{"compound": "OH-terminated amorphous Al2O3 (7.2 OH nm⁻²)", "system": "reaction Mo(CO)6 → Mo(CO)5* + CO at a full inhibitor layer of butanoic acid (bound by nPrCOOH + OH* → C4H7O2* + H2O; 4.5 per nm²), cell footprint 1.11 nm², gas pressure set to 10 Pa", "method": "transition-state theory on HSE06-D3(BJ)//r2SCAN+rVV10", "remark": "not checked against measurements; a surface atom is drawn up, over an unknown barrier; from a constrained structure, not a true saddle; one patch of a glass that a learned potential made; the slab has a lower form; with estimated vibrations", "lg(k/s⁻¹) for the reaction starting from the adsorbed state, 250 °C": -40.0}
{"compound": "NH adlayer on Si-terminated NbSi2(10-12)", "system": "slab cell with a surface area of 1.53 nm²", "method": "rev-vdW-DF2", "remark": "the surface itself rearranges; lies above a mixture of thinner and denser layers in rev-vdW-DF2", "work function at a coverage of 11.7 per nm² [eV]": 3.53, "Δq_Bader per adsorbate (mean, negative for electron gain) at 11.7 nm⁻² [e]": -1.40}
{"compound": "dehydrated amorphous SiO2 with strained, exposed Si sites and 1.4 free OH/nm²", "system": "N atom (in C6H16HfN2; bonded to 2 C and Hf) of reacted Hf(NEtMe)4 (split into C6H16HfN2 (on O and Si) and 2 × C3H8N (on Si)), coverage 0.69 × 10¹⁴ cm⁻²", "method": "PBEsol ΔSCF on r2SCAN+rVV10 geometries", "remark": "its lab check passed, but had no case like this; one small patch, and a learned potential made the glass; the surface is metastable, as it has a lower form; other products may be lower", "N 1s core-level binding energy (CLBE, from the surface's pre-adsorption vacuum level, aligned to one measured peak) [eV]": 403.40}
{"compound": "reaction TiCl4(NH3)(g) → TiCl3(NH3)(g) + Cl(g)", "method": "PBE0-D3(BJ)//ωB97X-D3(BJ)", "remark": "not checked against measurements", "dissociation energy at 0 K [eV]": 3.19}